monoclinic HfO2 (space group P21/c), S_O–Y_Hf center by DFT (r2SCAN) (remark: a level of S_O–Y_Hf may be missing) => metastable (4+/3+) charge transition level above the VBM -0.12 eV, metastable (3+/2+) charge transition level above the VBM 1.23 eV, metastable (2+/1+) charge transition level above the VBM 0.59 eV, metastable (1+/0) charge transition level above the VBM 1.73 eV, metastable (0/1−) charge transition level above the VBM 1.22 eV
monoclinic ZrO2 (space group P21/c), C on O's site next to interstitial F by DFT (r2SCAN) (remark: C_O–F_i(-1) can rearrange into a lower defect; the host may rearrange around C_O–F_i(-1); C_O–F_i can rearrange into a lower defect) => metastable (1−/2−) charge transition level above the VBM 3.55 eV